First-principles data

- Co/Si-terminated CoSi₂(110) with one Co atom 3.8 Å below the surface replaced by Ta: rev-vdW-DF2 (remark: metastable, as the impurity lies lower away from the site) height of Ta above the clean surface's top atoms -3.21 Å, displacement of Ta from the lattice site 0.59 Å, distance from Ta to the nearest Si 2.53 Å, Bader charge of Ta 0.71 e, largest displacement of a host atom 0.85 Å
- Ta in place of one Si atom in the top plane of the Si-terminated C49-TiSi2(021) surface, axes a < c < b: rev-vdW-DF2 (remark: the real surface would probably be partly covered by its own adatoms; metastable, as the impurity lies lower away from the site) height of Ta above the clean surface's top atoms 0.19 Å, displacement of Ta from the lattice site 0.38 Å, distance from Ta to the nearest Si 2.52 Å, distance from Ta to the nearest Ti 2.69 Å, Bader charge of Ta 0.03 e, largest displacement of a host atom 0.22 Å